Calculated properties

Pu4 S3 Se1 (space group Pm-3m, no. 221), neutral selenium vacancy (V_Se), 32-atom supercell / r2SCAN / density of states within about 0.4 eV of the Fermi energy 1.232 states/eV per atom / spin polarisation in the vicinity of the Fermi level 75.16 % / total magnetization of the cell 91.5 Bohr magnetons / largest on-site spin moment 5.119 Bohr magnetons
Hf2Zr2SnS10 (hafnium zirconium tin sulfide) (space group C2/m, no. 12), sheet, 1 layer thick / LDA (remark: doubtful: it includes the strain energy of another functional's geometry) / formation energy per atom -1.5 eV/atom